Task: estimate the r²SCAN result for YSc4O (space group Cmcm).
Answer: London penetration depth without defects in r2SCAN, with any correction for spin-orbit coupling 105 nm, coherence length without defects 331 nm, product of λ and the phonons' mean square energy in r2SCAN, with any correction for spin-orbit coupling 180 meV² and logarithmic mean energy of the phonons that couple in r2SCAN, with any correction for spin-orbit coupling 15.7 meV

Task: estimate the r²SCAN result for La3S4 (space group I-43d) (spin-orbit: if heavy).
Answer: London penetration depth without defects in r2SCAN, with any correction for spin-orbit coupling 153 nm, coherence length without defects in r2SCAN, with any correction for spin-orbit coupling 5 nm, spread of the superconducting gap over the Fermi surface in r2SCAN, with any correction for spin-orbit coupling 14 % and product of λ and the phonons' mean square energy in r2SCAN, with any correction for spin-orbit coupling 366 meV²